First-principles data

Formula  Space group  System  Functional  Remark  Result
W3TaS2Se6  P3m1  sulfur-site nitrogen (site 2 of 2), sublattice concentration 1/6  HSE06+D3(BJ)  -  density of electronic states g(E) within roughly 0.4 eV on either side of the Fermi level 0.176 states/eV per atom
LaNiO3 (lanthanum nickel oxide)  R-3c  nickel-site hafnium, 12.5% Hf-doped  HSE  -  density of electronic states g(E) within roughly 0.4 eV on either side of the Fermi level 0.135 states/eV per atom
L12 Pt3Cr  Pm-3m  chromium-site hafnium, sublattice concentration 1/8  HSE  -  density of electronic states g(E) within roughly 0.4 eV on either side of the Fermi level 0.724 states/eV per atom; spin polarisation near the Fermi level 36.56 %; cell spin magnetic moment 20.29 μ_B; maximum site-projected spin moment 3.408 μ_B
Fe-Mn-Al compound FeMnAl2  P4/mmm  iron-site ruthenium, sublattice concentration 1/8  r²SCAN  doubtful: the cells may be in different spin or electronic states, so their differences needn't come from the stated change  density of electronic states g(E) within roughly 0.4 eV on either side of the Fermi level 0.523 states/eV per atom; spin polarisation near the Fermi level -42.20 %; cell spin magnetic moment 26.38 μ_B; maximum site-projected spin moment 3.439 μ_B
SrIr2O6 (strontium iridium oxide)  P-31m  iridium-site iron, sublattice concentration 1/6  DFT-LDA  -  density of electronic states g(E) within roughly 0.4 eV on either side of the Fermi level 0.662 states/eV per atom; spin polarisation near the Fermi level 5.46 %; cell spin magnetic moment 4.13 μ_B; maximum site-projected spin moment 1.904 μ_B
Ca-Au-Sn compound CaAu3Sn3  P21/m  -  HSE  -  density of electronic states g(E) within roughly 0.4 eV on either side of the Fermi level 0.339 states/eV per atom
FeCo2NiSe6 (iron cobalt nickel selenide)  R3  cobalt-site cadmium (site 1 of 2), sublattice concentration 1/6  DFT-LDA  -  density of electronic states g(E) within roughly 0.4 eV on either side of the Fermi level 0.768 states/eV per atom; spin polarisation near the Fermi level -10.29 %; cell spin magnetic moment 3.553 μ_B; maximum site-projected spin moment 1.069 μ_B
Ni5GaSe8 (nickel gallium selenide)  I-4m2  neutral vacant selenium site (next to 4 Ni), 28-atom host supercell  vdW-DF-cx  -  density of electronic states g(E) within roughly 0.4 eV on either side of the Fermi level 0.656 states/eV per atom
Al8C3N4  R-3m  -  HISS  -  density of electronic states g(E) within roughly 0.4 eV on either side of the Fermi level 0.060 states/eV per atom
V5RuGa2  P-4m2  Nb substituting for V (site 1 of 2), 1 in 20  rev-vdW-DF2  -  density of electronic states g(E) within roughly 0.4 eV on either side of the Fermi level 1.031 states/eV per atom
Pd7Sn  Fm-3m  Al substituting for Sn, 1 in 4  GGA-PBEsol  -  density of electronic states g(E) within roughly 0.4 eV on either side of the Fermi level 1.126 states/eV per atom
V2W2CN3  Fmm2  P substituting for N (next to 4 V and 2 W), 1 in 9  optPBE-vdW  -  density of electronic states g(E) within roughly 0.4 eV on either side of the Fermi level 0.292 states/eV per atom
Ti-Co compound Ti3Co  Cmcm  -  r²SCAN  -  density of electronic states g(E) within roughly 0.4 eV on either side of the Fermi level 1.200 states/eV per atom
Zr2Hf2C3O  R-3m  neutral vacant hafnium site, 32-atom host supercell  HISS  -  density of electronic states g(E) within roughly 0.4 eV on either side of the Fermi level 0.131 states/eV per atom
C15 Co2Ti  -  titanium-site germanium, 12.5% Ge-doped  r²SCAN+rVV10  -  density of electronic states g(E) within roughly 0.4 eV on either side of the Fermi level 0.997 states/eV per atom; spin polarisation near the Fermi level -34.97 %; cell spin magnetic moment 17.02 μ_B; maximum site-projected spin moment 1.532 μ_B
La3PbC (lanthanum lead carbide)  R-3m  lead-site indium, sublattice concentration 1/7  HSE  -  density of electronic states g(E) within roughly 0.4 eV on either side of the Fermi level 0.393 states/eV per atom
Hf2TiNbN4 (hafnium titanium niobium nitride)  I-4m2  -  MS1  -  density of electronic states g(E) within roughly 0.4 eV on either side of the Fermi level 0.411 states/eV per atom
CdCu2SiTe4  Aem2  -  OFR2  -  density of electronic states g(E) within roughly 0.4 eV on either side of the Fermi level 0.268 states/eV per atom
TiWN2 (titanium tungsten nitride)  P3m1  neutral vacant nitrogen site (next to 4 W), 32-atom host supercell  HISS  -  density of electronic states g(E) within roughly 0.4 eV on either side of the Fermi level 0.370 states/eV per atom
CaAu2Ge2  I4/mmm  -  GGA-PBEsol  -  density of electronic states g(E) within roughly 0.4 eV on either side of the Fermi level 0.315 states/eV per atom
V-Rh compound V8Rh  I4/mmm  neutral vacant vanadium site (next to 2 Rh and 6 V), 27-atom host supercell  vdW-DF3-opt2  -  density of electronic states g(E) within roughly 0.4 eV on either side of the Fermi level 1.244 states/eV per atom
V-Sn compound V3Sn  P4/mmm  tin-site lead, sublattice concentration 1/8  r²SCAN+SOC  -  density of electronic states g(E) within roughly 0.4 eV on either side of the Fermi level 0.872 states/eV per atom
InB2P2As  P3m1  -  GGA-PBEsol  -  density of electronic states g(E) within roughly 0.4 eV on either side of the Fermi level 0.214 states/eV per atom
Ta-Pt-Ag compound Ta2Pt9Ag  P4/mmm  neutral vacant platinum site (site 3 of 4), 24-atom host supercell  GGA-PBEsol  -  density of electronic states g(E) within roughly 0.4 eV on either side of the Fermi level 0.450 states/eV per atom
Hf2MnCo3  R-3m  Ru substituting for Co, 1 in 12  GGA-PBEsol  -  density of electronic states g(E) within roughly 0.4 eV on either side of the Fermi level 1.116 states/eV per atom; spin polarisation near the Fermi level 1.93 %; maximum site-projected spin moment 1.855 μ_B
PtAu4Ag  Cmmm  neutral Au-on-Pt antisite, 36-atom cell  r²SCAN+D3(BJ)  -  density of electronic states g(E) within roughly 0.4 eV on either side of the Fermi level 0.270 states/eV per atom
orthorhombic VCaO3  Pnma  -  OFR2  -  density of electronic states g(E) within roughly 0.4 eV on either side of the Fermi level 0.373 states/eV per atom
Fe13SnGe2 (iron tin germanide)  P4/mmm  -  GGA-PBEsol  -  density of electronic states g(E) within roughly 0.4 eV on either side of the Fermi level 0.926 states/eV per atom; spin polarisation near the Fermi level -15.74 %; maximum site-projected spin moment 2.478 μ_B; mixing energy relative to Fe13Ge3 and Fe13Sn3 in the Pm-3m structure 11.45 meV atom⁻¹
Ca3LaZn8  P3  neutral Zn vacancy (site 1 of 4), 36-atom cell  r²SCAN  -  density of electronic states g(E) within roughly 0.4 eV on either side of the Fermi level 0.485 states/eV per atom
Zr-Fe-Sn compound Zr6FeSn2  P-62m  -  r²SCAN+rVV10  -  density of electronic states g(E) within roughly 0.4 eV on either side of the Fermi level 0.958 states/eV per atom
Y2Zr2N3 (yttrium zirconium nitride)  C2/m  -  r²SCAN  -  density of electronic states g(E) within roughly 0.4 eV on either side of the Fermi level 0.368 states/eV per atom; polycrystalline shear modulus in the Voigt-Reuss-Hill approximation 106.0 GPa; polycrystalline Young's modulus (Hill) 260.0 GPa; Poisson's ratio (Hill) 0.227
Ag-Cu compound Ag9Cu  P2/m  -  MS-B86bl  -  density of electronic states g(E) within roughly 0.4 eV on either side of the Fermi level 0.254 states/eV per atom